First-principles data

Compound & Symmetry & System & Method & V/N [Å3/atom] \\
\hline
Mg$_{3}$S$_{2}$SeTeZn & Pmm2 & Pmm2 order with 29% unlike pairs & DFT (PBEsol) & 25 \\